DFT results

Calculations on LaScIn4 (space group P6/mmm) with HSE yield a heat of formation of -0.51 eV atom⁻¹.